Simulation summary

According to GGA-PBE, InAlO3 (R32) has a volume of 11 A^3/atom.
According to GGA-PBE, the neutral Ga_i defect in 2H-AgGaO2 (No. 194) (32-atom cell) has a calculated widest DOS gap near the Fermi level E_F of 0.659 eV and a calculated energy gap between occupied and unoccupied states of 0.000 eV. When undoped AgGaO2 (β, cristobalite type) is measured, the band gap is 2.18 eV.
According to GGA-PBE, NaTaO3 (No. 148) has a C44 of 23.52 GPa, a VRH Poisson's ratio of 0.290, a longitudinal wave speed c_L in a polycrystal of 4.571 km/s, an aggregate shear-wave velocity V_S of 2.484 km/s and a Θ_D (elastic) of 347.9 K.
According to WC, PtPdSi2 (010) (No. 26) (18.0 Å film) (remark: doubtful: it includes the strain energy of another functional's geometry) has a surface formation energy of 2.2 J/m^2.
At the PET-MAD-S 1.6+D3(BJ) (machine-learned potential) level, YScInN3 (110) (No. 107) (4.7 Å film) shows a surface formation energy of 1.3 J/m^2.
At the r2SCAN meta-GGA level, TiMoSi2 (No. 31) shows a lattice parameter a of 3.941 Å, a unit cell dimension b of 6.053 Å, a c-axis length of 4.837 Å, a ρ_calc of 5.756 g cm⁻³, a ⟨d_NN⟩ of 2.508 Å and a minimum nearest-neighbour distance of 2.487 Å.
At the HSE03 level, w-BN (No. 186) (under -0.75% of biaxial strain in the (0001) plane) shows a calculated widest DOS gap near the Fermi level E_F of 6.190 eV and a calculated energy gap between occupied and unoccupied states of 6.190 eV. In experiments on unstrained BN (hexagonal, P63/mmc), the band gap is 6.0 eV.
According to GGA-PBE, Sr2Bi (I4/mmm) (remark: doubtful: it includes the strain energy of another functional's geometry) has an E_f of -0.8 eV atom⁻¹.
At the vdW-DF-C09 level, a neutral Se vacancy in a sheet of InGaSSe (36-atom cell) (remark: doubtful) shows a valence band maximum below the vacuum level of 5.4 eV.
According to optB88-vdW, CaCu5-type LaNi5 (No. 191) has a DOS within ~0.4 eV of E_F of 1.098 states/eV per atom, a spin polarisation near the Fermi level of -27.89 % and a maximum site-projected spin moment of 0.312 μB.
According to GGA-PBE, ordered AlP0.2As0.6Sb0.2 (No. 8) has a lattice parameter a of 7.084 Å, a unit cell dimension b of 4.090 Å and a c-axis length of 16.90 Å.
At the PET-OMat-S (machine-learned potential) level, Zr2NbN3 (10-10) (No. 164) (5.5 Å film) shows a surface formation energy of 2.2 J/m^2.
At the GGA-PBEsol level, the neutral Hf_Zr defect (next to 6 N) in HfZr2CN2 (No. 156) (24-atom cell) shows a DOS within ~0.4 eV of E_F of 0.294 states/eV per atom.
At the DFT-LDA level, a 2D slab of ordered Sn0.5Ge0.5Se2 shows a valence band maximum below the vacuum level of 6.0 eV.
According to GGA-PBEsol, Hg2TeO4 (P2/c) has a hole effective mass (harmonic mean over directions) of 0.689 m_0.
According to RPBE, B2 NiAl (110) (8.1 Å film) (remark: doubtful: it includes the strain energy of another functional's geometry) has a surface formation energy of 1.4 J/m^2.
According to CHGNet 0.3.0 (machine-learned potential), AuGaSTe (11-20) (No. 160) (6.4 Å film) has a surface formation energy of -0.1 J/m^2.
According to GGA-PBEsol, 1H-CaAlSi (11-20) (10.5 Å film) has a DOS within ~0.2 eV of E_F of 0.472 states/eV per atom.
According to GGA-PBE, YAuGe (No. 186) (remark: doubtful) has a DOS within ~0.2 eV of E_F of 0.141 states/eV per atom.
At the PBE+D3(BJ) level, a sheet of In2Ga2SSe3 (Cm) (1 layer) (remark: doubtful) shows an electron affinity χ of 4.2 eV.
According to DFT-LDA, LiCaH3 (No. 221) (remark: doubtful) has a mean electronic dielectric constant ε_∞ of 5.712 and a zero-frequency electronic refractive index (directional average) of 2.390.
At the rVV10 level, a 2D slab of CdSn5O6 (No. 25) (1 layer) (remark: doubtful) shows a valence band maximum below the vacuum level of 5.0 eV.
According to r2SCAN meta-GGA, the neutral V_Sn defect in ordered Sn0.5Ge0.5O2 (No. 31) (24-atom cell) has a calculated widest DOS gap near the Fermi level E_F of 0.828 eV and a calculated energy gap between occupied and unoccupied states of 0.000 eV.
At the vdW-DF2 level, the N_O defect (site 1 of 2) in Rb3NbO8 (No. 121) (1 in 16) shows a net spin magnetic moment per cell of 1 μB and a maximum site-projected spin moment of 0.693 μB.